DFT results

With DFT-PBE, we obtain for IrCo2Ni (P-6m2) a DOS near EF (about ±0.2 eV) of 1.156 states/eV per atom, an average band velocity magnitude at EF of 2.875 10⁵ m/s, a spin polarization near the Fermi level of -31.35 % and a largest local magnetic moment (spin contribution) of 1.737 Bohr magnetons. With DFT-PBEsol, we obtain for tetragonal Mo2N a DOS near EF (about ±0.2 eV) of 0.658 states/eV per atom. Calculations on GeSiO4 (C2/m) (at 6 GPa) with HSE06@PBE yield a calculated minimum direct energy gap of 5.266 eV. With DFT-PBEsol, we obtain for IrSbSe (Pca21) an E_f of -0.49 eV atom⁻¹. Calculations on Al4HfZrC5 (R3m) with BLYP (remark: doubtful: it includes the strain energy of another functional's geometry) yield an E_f of -0.61 eV atom⁻¹. Calculations on PbSnCl4 (R-3m) ((11-20) biaxial strain, ε = -2.4%) with DFT-PBE yield a calculated bandgap energy of 2.90 eV. With DFT-PBEsol, we obtain for CaZn2P2 (P-3m1) a harmonic mean of the directional hole effective masses of 0.216 m_e. With MACE-MPA-0 (machine-learned potential), we obtain for PbAs2Ta2O9 (I4/mmm) (remark: without LO-TO splitting) an ω_max(Γ) of 884 1/cm. Calculations on La2ScAlO6 (P4/mmm) (under 1.5 GPa) with rSCAN yield a calculated bandgap energy of 3.41 eV. Calculations on ScLuTa2O8 (P2) with DFT-r2SCAN yield a ρ of 8.103 g/cc, a nearest-neighbor distance averaged over all atoms of 1.966 angstrom, a lattice parameter along the a axis of 4.919 angstrom, a length of lattice vector b of 5.714 angstrom, a unit cell dimension c of 5.180 angstrom and a lattice angle β of the conventional cell of 92.49 degrees. Calculations on Ti2TaAlC2 (P63/mmc) with DFT-PBEsol yield an E_f of -0.81 eV atom⁻¹. Calculations on H4MnO2BrCl (Cm) (+1.5% uniaxial strain along [010]) with DFT-PBE yield a largest local magnetic moment (spin contribution) of 4.122 Bohr magnetons. With DFT-PBEsol, we obtain for ZrMoTe8 (P422) a lattice parameter along the a axis of 6.466 angstrom, a unit cell dimension c of 6.871 angstrom, a ρ of 6.983 g/cc and a nearest-neighbor distance averaged over all atoms of 2.839 angstrom. Calculations on TiZr2HfSi4 (Pmm2) with LDA (VWN) yield a DOS near EF (about ±0.2 eV) of 0.453 states/eV per atom. With DFT (LDA), we obtain for TaWCo6 (P-6m2) (+1.5% biaxial strain in the (0001) plane) an out-of-plane strain ε⊥ for the (0001) orientation of -0.979 %. Calculations on InBGaAl2N5 (R3m) with DFT-r2SCAN yield a CBM effective mass of 0.30 m_e.